r2SCAN meta-GGA predicts that CaSi2P2O2 (Fdd2) has a crystal density of 2.57 g/cm³, an E_hull (compound itself excluded from the hull) of 20 meV per atom and a crystal binding energy relative to isolated atoms of 5.17 eV/atom. r2SCAN meta-GGA gives W3O5 (P-3m1) a crystal density of 10.53 g/cm³, an E_hull (compound itself excluded from the hull) of 103 meV per atom and a crystal binding energy relative to isolated atoms of 6.63 eV/atom. r2SCAN meta-GGA predicts that CrSi3 (P6_222) has a crystal density of 4.36 g/cm³, an E_hull (compound itself excluded from the hull) of 134 meV per atom and a crystal binding energy relative to isolated atoms of 4.44 eV/atom. r²SCAN+rVV10 predicts that RbSc2PS2 (P-3m1) has a crystal density of 3.37 g/cm³, an E_hull (compound itself excluded from the hull) of 11 meV per atom and a crystal binding energy relative to isolated atoms of 5.06 eV/atom. r²SCAN+rVV10 gives K3Mn5Al2Ti2O18 (P1) a crystal density of 3.38 g/cm³, an E_hull (compound itself excluded from the hull) of 61 meV per atom and a crystal binding energy relative to isolated atoms of 5.50 eV/atom. r2SCAN meta-GGA gives Y2Si5 (P-1) a crystal density of 3.76 g/cm³, an E_hull (compound itself excluded from the hull) of 50 meV per atom, a crystal binding energy relative to isolated atoms of 5.01 eV/atom and an electronic density of states at the Fermi level N(EF) of 0.24 per eV per atom. r²SCAN+rVV10 gives Cu2GaBS4 (I-42m) a crystal density of 4.34 g/cm³, an E_hull (compound itself excluded from the hull) of 40 meV per atom and a crystal binding energy relative to isolated atoms of 4.29 eV/atom. r²SCAN+rVV10 gives CoMnSe3 (Pmn2_1) a crystal density of 6.39 g/cm³, an E_hull (compound itself excluded from the hull) of 49 meV per atom, a crystal binding energy relative to isolated atoms of 3.85 eV/atom and an electronic density of states at the Fermi level N(EF) of 0.16 per eV per atom. r2SCAN meta-GGA predicts that TlRuO3 (P-31c) has a crystal density of 7.00 g/cm³, an E_hull (compound itself excluded from the hull) of -6 meV per atom and a crystal binding energy relative to isolated atoms of 4.43 eV/atom. r²SCAN+U+rVV10 gives Cs4MnCl6 (R-3c) a crystal density of 3.50 g/cm³ and an E_hull (compound itself excluded from the hull) of 19 meV per atom. r2SCAN meta-GGA predicts that Ba3Sn3N4 (P-1) has a crystal density of 5.36 g/cm³, an E_hull (compound itself excluded from the hull) of 52 meV per atom, a crystal binding energy relative to isolated atoms of 4.07 eV/atom and an electronic density of states at the Fermi level N(EF) of 0.24 per eV per atom. r²SCAN+U gives Ni3HfO5 (P-1) a crystal density of 7.78 g/cm³ and an E_hull (compound itself excluded from the hull) of 45 meV per atom.